(100) silicon substrate, originally bare with buckled dimers in a p(2×2) pattern, that has taken up 8.5 × 10¹⁴ F atoms cm⁻², recoil ejection of SiF2 from the surface, SiF2 with 2 Si-Si bonds to the surface given 5.12 eV of translational energy straight out along the normal, its Si starting 1.49 Å under the highest atom, single run in a 1.18 nm² cell at 0 K by r2SCAN molecular dynamics (remark: may be off, as the trajectory didn't conserve energy well) -> vertical displacement of SiF2 at 543.79 fs 3.50 Å